Computed values

formula & space group & theory & lowest optical phonon frequency at Γ (imaginary shown as negative) [cm⁻¹] \\
\hline
Ga$_3$AlPAs$_3$ & P3m1, no. 156 & GFN1-xTB (tight binding) & 42.51 \\